- LiSbTe₂ [Fd3̄m]: SCAN mean electron effective mass 0.21 electron masses
- GeSiS₂Se₂ [C2], C2 configuration, 50% heteroatomic pairs: DFT (LDA) mean electron effective mass 0.49 electron masses